First-principles data

Formula; Symmetry; System; Functional; Remark; Result
CaAuIn2; Cmcm; relaxed using the r2SCAN functional, a the shortest axis and b the longest; r2SCAN + spin-orbit coupling; -; "product ρλ of resistivity and mean free path (constant mean free path, along a) 17.3 ×10⁻¹⁶ Ω m²; product ρλ of resistivity and mean free path (constant mean free path, along b) 24.4 ×10⁻¹⁶ Ω m²; product ρλ of resistivity and mean free path (constant mean free path, along c) 23.0 ×10⁻¹⁶ Ω m²; product ρλ of resistivity and mean free path (constant mean free path, from the conductivity's mean over directions) 21.1 ×10⁻¹⁶ Ω m²"
Mo; Im-3m; freestanding 1.78 nm (110) film, 8 ML, T = 300 K, I ∥ [1-1-1]; r²SCAN; not checked against measurements; "ballistic conductance per width (Fermi level shifted by -0.2 eV) 29.1 G₀/nm; ballistic conductance per width (Fermi level shifted by -0.1 eV) 29.3 G₀/nm; ballistic conductance per width (Fermi level shifted by +0.1 eV) 30.8 G₀/nm; ballistic conductance per width (Fermi level shifted by +0.2 eV) 32.6 G₀/nm"
Si; Fd-3m; under uniaxial strain perpendicular to (110), in-plane lattice parameters fixed; r²SCAN; -; distance between the Si-Si neighbours that the load stretches most (at 33% tensile strain) 2.871 Å
GaBr3 on hydroxylated α-Al2O3(0001) with 15.3 bridging OH per nm²; -; adsorbed without dissociation, 0.73/nm²; r2SCAN+rVV10; -; "net Bader charge on the adsorbate -0.07 e; vacuum level shift on adsorption 1.13 eV"
Si4O5N2/Si(001); -; "Si atom (bonded to 1 H at 1.57 Å and 3 Si at 2.39 to 2.44 Å; bonded to the added H; 1.5 Å into the Si from the interface) at interstitial H (charge -1; 0.7 Å into the Si from the interface) in a stack"; r2SCAN ΔSCF on HSE06 geometries; "atoms' shifts narrowly missed their lab check; one small model of the interface; the frozen core made Si's shifts 12% too large in test molecules"; core-level Si 2p binding-energy shift (relative to the mean line inside the Si without the defect) -0.28 eV
4H-SiC; -; carbon divacancy (VC–VC), 4H polytype, charge 0, on the C site with 4 Si at 1.89 Å, atom: Si with 2 C at 2.14 to 2.18 Å and 3 Si at 2.32 to 2.43 Å, 1.1 Å from the defect; PBEsol ΔSCF on r2SCAN geometries; "such values missed their lab check; the frozen core may make Si's shifts 10 to 20% too large"; "core-level Si 2p binding-energy shift (relative to the same site in the perfect crystal) -0.99 eV; core-level Si 2p binding-energy shift (relative to the mean over Si's sites in the perfect crystal) -0.97 eV"
a-InGaZnO (In:Ga:Zn = 1:3:2); -; O atom (bonded to 1 In, 1 Ga and 1 Zn at 1.85 to 2.08 Å) (the higher in coupling of 2 such), quenched sample no. 4, free of defects; r²SCAN; "such values missed their lab check; a learned potential made the glass"; "quadrupole coupling C_Q of ¹⁷O 5.12 MHz; field-gradient asymmetry η 0.43"
one Cr atom on a free-standing trigonal-prismatic (1H) MoSe2 monolayer missing one Se atom from its upper face; -; as adsorbed, bottom-side approach; r2SCAN+rVV10; this method missed its lab check; height above the sheet's mid-plane -3.14 Å
CoSi2; Fm-3m; H atoms dispersed at random in the lattice interstices, c = 12.1/100 per lattice site; LDA on PBEsol geometries; not fully relaxed; density of states at the Fermi level 0.23 states/(eV atom)
gaseous Sn(O)Me; -; name: methyloxotin; binary-encounter-Bethe (BEB) theory on Hartree-Fock orbitals with an ωB97M-V threshold; "not checked against measurements; its ionization threshold is unsure"; "total electron-impact ionization cross section at 10 eV 0.278 Å²; total electron-impact ionization cross section at 12 eV 0.764 Å²; total electron-impact ionization cross section at 15 eV 1.64 Å²; total electron-impact ionization cross section at 20 eV 3.52 Å²; total electron-impact ionization cross section at 30 eV 5.99 Å²; total electron-impact ionization cross section at 50 eV 7.83 Å²"
YPd; Cmcm; -; r2SCAN + spin-orbit coupling; not checked against measurements; "ballistic conductance per area (across the (111) plane) 0.662 ×10¹⁵ S/m²; ballistic conductance per area (mean over all planes) 0.595 ×10¹⁵ S/m²"
gas-phase ion-pair formation e⁻ + BMe(NEt2) → BMe⁺ + NEt2⁻ + e⁻; -; -; B2GP-PLYP-D3(BJ)//ωB97X-D3(BJ); not checked against measurements; thermochemical threshold energy at 0 K 12.13 eV
reaction Al(CH3)2* + CuI* → Al(CH3)2I* + Cu* on Cu(111); -; -; optB88-vdW//rev-vdW-DF2; this method puts whole depositions too far uphill; reaction energy (each species adsorbed separately) -0.08 eV
gas-phase reaction SeCl(NHMe) → SeCl + NHMe; -; -; a collision-limit estimate on ωB97M-V//PBE0-D3(BJ); not checked against measurements; "log10 of an upper bound on the high-pressure rate constant in s⁻¹ (200 °C) -8.7; log10 of an upper bound on the high-pressure rate constant in s⁻¹ (300 °C) -4.0; log10 of an upper bound on the high-pressure rate constant in s⁻¹ (400 °C) -0.8"
SiN:H (Si-rich, amorphous, H content 13 at.%, model Si52N56H16); -; reaction Si-N + HF → Si-F + H-N of one molecule with one Si-N bond, at one 1.79 Å bond picked for a low product, with the attacked Si bonded to 3 N and 1 Si, and the leaving N to 3 Si at angles of 111° and 128° to the bond; PBE0-D3(BJ) on r2SCAN+rVV10 geometries; "the glass is a bond-switching model; the highest of 2 saddles"; theoretical gap of the cell at Γ (at the transition state) 4.11 eV
amorphous Al3O3N; -; reaction Al-N + H2O → Al-OH + H-N of one molecule with one Al-N bond, at one 1.82 Å bond picked as typical, with the attacked Al bonded to 2 O and 2 N, and the leaving N to 4 Al at angles of 106°, 115° and 127° to the bond; transition-state theory on r2SCAN+rVV10; "not checked against measurements; a learned potential made the glass; other bonds change too; the search is unsure in glasses with a metal; includes the molecule's move from another atom, where it may react more easily; the attacked bond doesn't fully break; no tunnelling or back reaction"; "log10 of the rate constant in s⁻¹ (once the molecule is beside the bond, 400 °C) 2.7; log10 of the rate constant in s⁻¹ (once the molecule is beside the bond, 900 °C) 7.3"